{"compound": "RhCl(CO)* → RhCl* + CO* on Si-terminated RhSi(011) (MnP type, lattice parameters b < a < c)", "method": "rev-vdW-DF2", "remark": "the barrier may be far too high, as the path may not begin at the reactant's lowest pose", "Rh-C distance in the transition state (breaking bond) [Å]": 2.67, "magnitude of the transition state's imaginary frequency (rigid slab) [cm-1]": 77, "net Bader charge on the adsorbate in the transition state [e]": -0.85, "zero-point correction to the forward barrier [eV]": -0.02}
{"compound": "reaction RhO(MeCp)* → RhO* + (MeCp)* on Rh(111)", "method": "rev-vdW-DF2", "remark": "close to its periodic image, so may depend on the cell's size; DFT didn't follow the whole path", "Rh-C distance in the transition state (breaking bond) [Å]": 3.35, "magnitude of the transition state's imaginary frequency (rigid slab) [cm-1]": 58, "net Bader charge on the adsorbate in the transition state [e]": -0.69, "zero-point correction to the forward barrier [eV]": -0.08}